the aqueous cleavage of the Zn-O bond of Zn(OH)(H2O)2-OGa(OH)2(H2O) (a cluster model of an oxide of In, Ga, Zn or Sn, such as IGZO or ITO) by water, 3 further explicit waters, in pure water, hydrolysis by PBE0-D3(BJ)/SMD//B3LYP-D4 (remark: this method missed its lab check; the change with temperature is unreliable; the metal has fewer neighbors than in many solids, so may react far more easily than its film; the metal may hold too few waters; ωB97M-V's barriers on metals are below measured ones; forms with a further bridge, which can be much lower, were left out) → log10 of the Eyring rate per bond in s⁻¹ (80 °C, in pure water) 7.1, log10 of the Eyring rate per bond in s⁻¹ (160 °C, in pure water) 6.8
Ga–O scission by HCl(aq) in a cluster model of In, Ga, Zn or Sn oxide such as IGZO or ITO (Ga(OH)2(H2O)–OIn(OH)2(H2O)), 3 further explicit waters, etchant at 1 mol/L, its parts already together, a path on which the metal first binds the new group by PBE0-D3(BJ)/SMD//B3LYP-D4 (remark: this method missed its lab check; the change with temperature is unreliable; rough, as its top isn't a saddle; the metal has fewer neighbors than in many solids, so may react far more easily than its film; the metal may hold too few waters; ωB97M-V's barriers on metals are below measured ones; forms with a further bridge, which can be much lower, were left out) → log10 of the Eyring rate per bond in s⁻¹ (80 °C, 1 mol/L of preassociated etchant) 8.1
the aqueous cleavage of the Si-Si bond of SiH(SiH3)2-SiH3 (a cluster model of silicon) by HF2⁻, 3 further explicit waters, etchant at 1 mol/L, associative path by DLPNO-CCSD(T)/CBS//B3LYP-D4 plus ωB97M-V/SMD solvation (remark: this method missed its lab check; the change with temperature is unreliable) → log10 of the Eyring rate per bond in s⁻¹ (80 °C, 1 mol/L of etchant) -6.5
H2SO4-facilitated water attack on cluster-modeled SiO2 (Si(OH)2F-OSi(OH)3) with Si-O bond rupture in an aqueous medium, 3 further explicit waters, etchant at 1 mol/L, its parts already together, associative path by LC-ωPBE-D3(BJ)/SMD//B3LYP-D4 (remark: this method missed its lab check; the change with temperature is unreliable) → log10 of the Eyring rate per bond in s⁻¹ (80 °C, 1 mol/L of preassociated etchant) 2.1, log10 of the Eyring rate per bond in s⁻¹ (160 °C, 1 mol/L of preassociated etchant) 1.9
the aqueous cleavage of the Ta-O bond of TaO(OH)2-OTaO(OH)2 (a cluster model of Ta2O5) by acid hydrolysis with H3O⁺, 2 further explicit waters, etchant at 1 mol/L, hydrolysis by PBE0-D3(BJ)/SMD//B3LYP-D4 (remark: this method missed its lab check; the change with temperature is unreliable; the metal has fewer neighbors than in many solids, so may react far more easily than its film; the metal may hold too few waters; ωB97M-V's barriers on metals are below measured ones; forms with a further bridge, which can be much lower, were left out) → log10 of the Eyring rate per bond in s⁻¹ (80 °C, 1 mol/L of etchant) 3.6, log10 of the Eyring rate per bond in s⁻¹ (160 °C, 1 mol/L of etchant) 5.1
cleavage of the Si–Si bond in the Si cluster model SiHF2-SiH3 by aqueous OH⁻, 3 further explicit waters, etchant at 1 mol/L, associative path by PBE0-D3(BJ)/SMD//B3LYP-D4 (remark: this method missed its lab check; the change with temperature is unreliable) → log10 of the Eyring rate per bond in s⁻¹ (80 °C, 1 mol/L of etchant) 6.1
HF-assisted hydrolysis of the Si–Cl bond in SiCl2(OH)-Cl in aqueous solution, 3 further explicit waters, etchant at 1 mol/L, associative path by LC-ωPBE-D3(BJ)/SMD//B3LYP-D4 (remark: this method missed its lab check; the change with temperature is unreliable) → log10 of the Eyring rate per bond in s⁻¹ (80 °C, 1 mol/L of etchant) 3.5
the aqueous oxidation of the Si-Si bond of SiH(SiH3)2-SiH3 (a cluster model of silicon) by Cl2, 3 further explicit waters, etchant at 1 mol/L, one-step oxidation by PBE0-D3(BJ)/SMD//B3LYP-D4 (remark: this method missed its lab check; the change with temperature is unreliable) → log10 of the Eyring rate per bond in s⁻¹ (80 °C, 1 mol/L of etchant) 0.0
aqueous cleavage of the Si-O bond of SiF3-OB(OH)3⁻ (a cluster model of borosilicate glass) by water (helped by H3PO4), 3 further explicit waters, etchant at 1 mol/L, associative path by PBE0-D3(BJ)/SMD//B3LYP-D4 (remark: this method missed its lab check; the change with temperature is unreliable) → log10 of the Eyring rate per bond in s⁻¹ (80 °C, 1 mol/L of etchant) 7.2, log10 of the Eyring rate per bond in s⁻¹ (160 °C, 1 mol/L of etchant) 6.1
Si-H bond oxidation by H2O2 in aqueous solution (Si cluster model Si(SiH3)F2-H), 3 further explicit waters, etchant at 1 mol/L, multistep oxidation by PBE0-D3(BJ)/SMD//B3LYP-D4 (remark: this method missed its lab check; the change with temperature is unreliable) → log10 of the Eyring rate per bond in s⁻¹ (80 °C, 1 mol/L of etchant) 0.3
the aqueous oxidation of the Ge-H bond of GeH(SiH3)F-H (a cluster model of SiGe) by H2O2, 3 further explicit waters, etchant at 1 mol/L, multistep oxidation by DLPNO-CCSD(T)/CBS//B3LYP-D4 plus ωB97M-V/SMD solvation (remark: this method missed its lab check; the change with temperature is unreliable; ωB97M-V's barriers for Ge and SiGe are far above those from measured etch rates) → log10 of the Eyring rate per bond in s⁻¹ (80 °C, 1 mol/L of etchant) -10.4
hydrolysis of the Si–C bond in Si(CH2SiH3)(OH)2-CH2SiH3 (a cluster model of SiC or SiCO) by water in aqueous solution, 3 further explicit waters, in pure water, direct path with no adduct by DLPNO-CCSD(T)/CBS//B3LYP-D4 plus ωB97M-V/SMD solvation (remark: this method missed its lab check; the change with temperature is unreliable) → log10 of the Eyring rate per bond in s⁻¹ (80 °C, in pure water) -18.1, log10 of the Eyring rate per bond in s⁻¹ (160 °C, in pure water) -14.1
the aqueous cleavage of the Si-H bond of SiH2(GeH3)-H (a cluster model of SiGe) by HF2⁻, 3 further explicit waters, etchant at 1 mol/L, associative path by DLPNO-CCSD(T)/CBS//B3LYP-D4 plus ωB97M-V/SMD solvation (remark: this method missed its lab check; the change with temperature is unreliable) → log10 of the Eyring rate per bond in s⁻¹ (80 °C, 1 mol/L of etchant) -0.4
aqueous cleavage of the Sn-O bond of Sn(OH)3-OIn(OH)2(H2O) (a cluster model of an oxide of In, Ga, Zn or Sn, such as IGZO or ITO) by H3PO4, 3 further explicit waters, etchant at 1 mol/L, a path on which the metal first binds the new group by ωB97M-V/C-PCM//B3LYP-D4 (remark: this method missed its lab check; the change with temperature is unreliable; the metal has fewer neighbors than in many solids, so may react far more easily than its film; the metal may hold too few waters; ωB97M-V's barriers on metals are below measured ones; forms with a further bridge, which can be much lower, were left out) → log10 of the Eyring rate per bond in s⁻¹ (80 °C, 1 mol/L of etchant) 2.9, log10 of the Eyring rate per bond in s⁻¹ (160 °C, 1 mol/L of etchant) 4.7
F⁻-induced Ge-Ge bond breaking in GeH(GeH3)(OH)-GeH3 (a germanium cluster model) in water, 3 further explicit waters, etchant at 1 mol/L, direct path with no adduct by r²SCAN-D4/SMD//B3LYP-D4 (remark: this method missed its lab check; the change with temperature is unreliable; ωB97M-V's barriers for Ge and SiGe are far above those from measured etch rates) → log10 of the Eyring rate per bond in s⁻¹ (80 °C, 1 mol/L of etchant) -5.5
the aqueous cleavage of the Si-N bond of Si(OH)F2-NHSiH3 (a cluster model of silicon nitride) by HF with H3O⁺, 3 further explicit waters, etchant at 1 mol/L, its parts already together, associative path by PBE0-D3(BJ)/SMD//B3LYP-D4 (remark: this method missed its lab check; the change with temperature is unreliable; ωB97M-V's Si-N barriers are far below those from measured etch rates) → log10 of the Eyring rate per bond in s⁻¹ (80 °C, 1 mol/L of preassociated etchant) 3.5
Si-Si bond breaking by H2O with the aid of F⁻(aq) for silicon modeled as a Si(SiH3)2(OH)-SiH3 cluster, 3 further explicit waters, etchant at 1 mol/L, direct path with no adduct by PBE0-D3(BJ)/SMD//B3LYP-D4 (remark: this method missed its lab check; the change with temperature is unreliable) → log10 of the Eyring rate per bond in s⁻¹ (80 °C, 1 mol/L of etchant) -1.7
GaCl2(H2O)–AsH2 + H2O (aqueous Ga–As cleavage, GaAs cluster model), 3 further explicit waters, in pure water, hydrolysis by r²SCAN-D4/SMD//B3LYP-D4 (remark: this method missed its lab check; the change with temperature is unreliable; the metal has fewer neighbors than in many solids, so may react far more easily than its film; the metal may hold too few waters; ωB97M-V's barriers on metals are below measured ones) → log10 of the Eyring rate per bond in s⁻¹ (80 °C, in pure water) 4.8, log10 of the Eyring rate per bond in s⁻¹ (160 °C, in pure water) 4.8
Si–O bond cleavage in Si(OH)F2-OSiH3 (a cluster model of SiO2) by HF2⁻ in aqueous solution, 2 further explicit waters, etchant at 1 mol/L, associative path by r²SCAN-D4/SMD//B3LYP-D4 (remark: this method missed its lab check; the change with temperature is unreliable) → log10 of the Eyring rate per bond in s⁻¹ (80 °C, 1 mol/L of etchant) 8.2
the aqueous cleavage of the Si-O bond of Si(CH3)(OH)2-OSiH3 (a cluster model of a low-k organosilicate) by NH2OH (by its O), 3 further explicit waters, etchant at 1 mol/L, associative path by PBE0-D3(BJ)/SMD//B3LYP-D4 (remark: this method missed its lab check; the change with temperature is unreliable) → log10 of the Eyring rate per bond in s⁻¹ (80 °C, 1 mol/L of etchant) -2.9
the aqueous cleavage of the Si-O bond of Si(OSiH3)2F-OSiH3 (a cluster model of SiO2) by HF with H3O⁺, 3 further explicit waters, etchant at 1 mol/L, its parts already together, associative path by ωB97M-V/C-PCM//B3LYP-D4 (remark: this method missed its lab check; the change with temperature is unreliable) → log10 of the Eyring rate per bond in s⁻¹ (80 °C, 1 mol/L of preassociated etchant) -1.0
aqueous HCl etch reaction that breaks the Al-O bond of [Al(OH)3-OSi(OH)3]⁻ (Al-silicate model cluster), 3 further explicit waters, etchant at 1 mol/L, its parts already together, a path on which the metal first binds the new group by r²SCAN-D4/SMD//B3LYP-D4 (remark: this method missed its lab check; the change with temperature is unreliable; the metal has fewer neighbors than in many solids, so may react far more easily than its film; the metal may hold too few waters; ωB97M-V's barriers on metals are below measured ones; forms with a further bridge, which can be much lower, were left out) → log10 of the Eyring rate per bond in s⁻¹ (80 °C, 1 mol/L of preassociated etchant) 5.0
Ge–Ge bond-breaking reaction of F⁻ with GeH(GeH3)(SiH3)-GeH3, a cluster model for SiGe, in water, 3 further explicit waters, etchant at 1 mol/L, direct path with no adduct by ωB97M-V/C-PCM//B3LYP-D4 (remark: this method missed its lab check; the change with temperature is unreliable; ωB97M-V's barriers for Ge and SiGe are far above those from measured etch rates) → log10 of the Eyring rate per bond in s⁻¹ (80 °C, 1 mol/L of etchant) -12.2
Si(OH)3-NH2 + H3O⁺ acid hydrolysis reaction in water (Si–N cleavage, silicon nitride cluster model), 4 further explicit waters, etchant at 1 mol/L, associative path by DLPNO-CCSD(T)/CBS//B3LYP-D4 plus ωB97M-V/SMD solvation (remark: this method missed its lab check; the change with temperature is unreliable; ωB97M-V's Si-N barriers are far below those from measured etch rates) → log10 of the Eyring rate per bond in s⁻¹ (80 °C, 1 mol/L of etchant) 7.8, log10 of the Eyring rate per bond in s⁻¹ (160 °C, 1 mol/L of etchant) 8.5
reaction of H3O⁺(aq) with the B2O3 model cluster B(OH)2-OB(OH)2 that hydrolyzes the B–O bond, 3 further explicit waters, etchant at 1 mol/L, associative path by DLPNO-CCSD(T)/CBS//B3LYP-D4 plus ωB97M-V/SMD solvation (remark: this method missed its lab check; the change with temperature is unreliable; probably too high, as the hydronium must stay beside the bond) → log10 of the Eyring rate per bond in s⁻¹ (80 °C, 1 mol/L of etchant) 0.9, log10 of the Eyring rate per bond in s⁻¹ (160 °C, 1 mol/L of etchant) 1.3
aqueous cleavage of the Si-N bond of SiF2-NH in the ring SiF2NH(SiH2NH)2 (a cluster model of silicon nitride) by F⁻, 3 further explicit waters, etchant at 1 mol/L, associative path by PBE0-D3(BJ)/SMD//B3LYP-D4 (remark: this method missed its lab check; the change with temperature is unreliable; ωB97M-V's Si-N barriers are far below those from measured etch rates) → log10 of the Eyring rate per bond in s⁻¹ (80 °C, 1 mol/L of etchant) -0.3
H3PO4-promoted aqueous hydrolysis of the B–O bond in the borosilicate glass model cluster BF2–OSi(OH)3, 3 further explicit waters, etchant at 1 mol/L, associative path by PBE0-D3(BJ)/SMD//B3LYP-D4 (remark: this method missed its lab check; the change with temperature is unreliable) → log10 of the Eyring rate per bond in s⁻¹ (80 °C, 1 mol/L of etchant) 6.4, log10 of the Eyring rate per bond in s⁻¹ (160 °C, 1 mol/L of etchant) 7.8
Si–Si scission by aqueous HF/CH3COOH in Si(SiH3)(OH)2-SiH3 (Si cluster model), 3 further explicit waters, etchant at 1 mol/L, its parts already together, associative path by LC-ωPBE-D3(BJ)/SMD//B3LYP-D4 (remark: this method missed its lab check; the change with temperature is unreliable) → log10 of the Eyring rate per bond in s⁻¹ (80 °C, 1 mol/L of preassociated etchant) -0.9
Ge–H oxidation reaction of GeH(GeH3)(OH)-H (a model cluster for germanium) with the HO2⁻ ion in aqueous solution, 3 further explicit waters, etchant at 1 mol/L, multistep oxidation by r²SCAN-D4/SMD//B3LYP-D4 (remark: this method missed its lab check; the change with temperature is unreliable; ωB97M-V's barriers for Ge and SiGe are far above those from measured etch rates) → log10 of the Eyring rate per bond in s⁻¹ (80 °C, 1 mol/L of etchant) 1.5
Si–O bond hydrolysis of the low-k SiCOH model cluster Si(CH3)3-OSiH3 in liquid water, 3 further explicit waters, in pure water, direct path with no adduct by LC-ωPBE-D3(BJ)/SMD//B3LYP-D4 (remark: this method missed its lab check; the change with temperature is unreliable) → log10 of the Eyring rate per bond in s⁻¹ (80 °C, in pure water) -10.8, log10 of the Eyring rate per bond in s⁻¹ (160 °C, in pure water) -7.9
Si–O bond cleavage in SiF3-OSi(OH)3 (a cluster model of SiO2) by H2F3⁻ in aqueous solution, 3 further explicit waters, etchant at 1 mol/L, associative path by PBE0-D3(BJ)/SMD//B3LYP-D4 (remark: this method missed its lab check; the change with temperature is unreliable) → log10 of the Eyring rate per bond in s⁻¹ (80 °C, 1 mol/L of etchant) 8.8
the aqueous cleavage of the Ga-O bond of Ga(OH)2(H2O)-OSi(OH)3 (a cluster model of a silicate of Ga) by acid hydrolysis with H3O⁺, 3 further explicit waters, etchant at 1 mol/L, hydrolysis by r²SCAN-D4/SMD//B3LYP-D4 (remark: this method missed its lab check; the change with temperature is unreliable; the metal has fewer neighbors than in many solids, so may react far more easily than its film; the metal may hold too few waters; ωB97M-V's barriers on metals are below measured ones; forms with a further bridge, which can be much lower, were left out) → log10 of the Eyring rate per bond in s⁻¹ (80 °C, 1 mol/L of etchant) 8.6, log10 of the Eyring rate per bond in s⁻¹ (160 °C, 1 mol/L of etchant) 7.3